AgCrTe2 (R3m) by DFT-HSE06 → HSE06 band gap 0.47 eV
NaCl-type sodium hydride by DFT-r2SCAN → density 1.45 g/cm3, energy relative to competing phases -288 meV atom⁻¹, cohesive energy 1.99 eV atom⁻¹; vs experiment: density 1.36 g/cm³ (rock-salt), cohesive energy 1.98 eV per atom